Calculated properties

With r²SCAN+rVV10, we obtain for BuPO3H2 adsorbed on TiN(111), with a full layer of O in the places of the next N (coverage 0.68 per nm², reacted: split into C4H10PO3 (on Ti) and H (on O), 1 O-H bond opened) (remark: not checked against measurements; an idealized termination; other products may be lower) a reactive adsorption energy from the gas (negative if exothermic) of -2.11 eV.
With vdW-DF2, we obtain for SiH$_{2}$ on Ir(111) precovered with 0.25 ML O in fcc sites, (2×2) cell (coverage 0.98 per nm², reacted: split into SiH (on Ir and O) and H (on Ir), 1 Si-H bond opened) (remark: not checked against measurements; other products may be lower) a reactive adsorption energy from the gas (negative if exothermic) of -4.13 eV.
With rev-vdW-DF2//r²SCAN+rVV10, we obtain for H$_{2}$S/AlN(10$\bar{1}$0)-(NH$_{2}$,H) with one NH$_{2}$ on every top Al and one H on every top N (coverage 1.08 per nm², reacted: split into SH (unbound) and H (on N), 1 S-H bond opened) (remark: not checked against measurements; other products may be lower) a reactive adsorption energy from the gas (negative if exothermic) of -0.58 eV.
With r²SCAN+rVV10, we obtain for Hf(NMe2)4 adsorbed on bare RuO2(110) (coverage 0.85 per nm², reacted: its Hf on 3 O and 1 Ru, 2 of its N on 1 Ru, rearranged, and in the adsorbate 1 N-N bond formed) (remark: this method missed its lab check; the slab's magnetism is unchecked; the slab's magnetism is probably much exaggerated; other products may be lower) a reactive adsorption energy from the gas (negative if exothermic) of -5.03 eV.
Calculations on clean monoclinic HfO$_{2}$(001) substrate after HBr adsorption (coverage 0.95 per nm², reacted: split into Br (on Hf) and H (on O), 1 Br-H bond opened) with r²SCAN+rVV10 (remark: not checked against measurements; the surface is metastable, as it has a lower form) yield a reactive adsorption energy from the gas (negative if exothermic) of -3.11 eV.
With RPBE-D3//r²SCAN+rVV10, we obtain for HCHO on α-cristobalite SiO$_{2}$(101) with 2.4 trimethylsiloxy and 2.4 OH groups per nm² (coverage 0.61 per nm², reacted: C2H5O (with CH3 from the surface, on Si)) (remark: not checked against measurements; one of several forms of this termination; other products may be lower) a reactive adsorption energy from the gas (negative if exothermic) of -2.00 eV.
Calculations on β-Si$_{3}$N$_{4}$(0001) with 6.0 F and 6.0 NH per nm² and adsorbed F$_{2}$ (coverage 0.67 per nm², reacted: split into F (on N) and F (on Si), 1 F-F bond opened) with rev-vdW-DF2//r²SCAN+rVV10 (remark: not checked against measurements; other products may be lower) yield a reactive adsorption energy from the gas (negative if exothermic) of -2.17 eV.
With rev-vdW-DF2//r²SCAN+rVV10, we obtain for HCl adsorbate on a clean TiO$_{2}$(001) substrate (anatase phase) (coverage 0.78 per nm², reacted: split into Cl (on Ti) and H (on O), 1 Cl-H bond opened) (remark: not checked against measurements; the real surface's reconstruction is left out; other products may be lower) a reactive adsorption energy from the gas (negative if exothermic) of -2.04 eV.
Calculations on AlMe2Cl adsorbed on bare NiSi(010), in the setting Pnma, whose b is the shortest axis (coverage 0.89 per nm², reacted: split into AlCH3Cl (on Ni and Si) and CH3 (on Si), 1 Al-C bond opened) with vdW-DF2 (remark: not checked against measurements; the thin slab distorts; counts from the monomer, though the vapour can be largely dimers; the surface is metastable, as it has a lower form; other products may be lower) yield a reactive adsorption energy from the gas (negative if exothermic) of -1.27 eV.
Calculations on HCOOH adsorbed on Si(100)-(2×1), with one Cl on each dimer atom (coverage 0.85 per nm², reacted: 1 of its O on 1 Si, its C on 1 Si, inserted into a surface bond, and in the surface 1 Si-Si bond opened) with r²SCAN+rVV10 (remark: not checked against measurements; other products may be lower) yield a reactive adsorption energy from the gas (negative if exothermic) of -0.33 eV.
With rev-vdW-DF2//r²SCAN+rVV10, we obtain for NF3 adsorbed on amorphous Al2O3 with 7.2 F per nm² (coverage 0.90 per nm², reacted: split into NO (with O from the surface, unbound) and 3 × F (on Al), 3 F-N bonds opened) (remark: not checked against measurements; one small patch, and a learned potential made the glass; the surface is metastable, as it has a lower form; other products may be lower) a reactive adsorption energy from the gas (negative if exothermic) of -4.46 eV.
Calculations on GaMe3 adsorbed on fluorinated β-Ga2O3(010), with 2.9 terminal F and 8.7 bridging F per nm² (coverage 0.73 per nm², reacted: split into GaC2H6 (on F) and CH3 (on Ga), 1 Ga-C bond opened) with r²SCAN+rVV10 (remark: not checked against measurements; the surface is metastable, as it has a lower form; other products may be lower) yield a reactive adsorption energy from the gas (negative if exothermic) of -2.82 eV.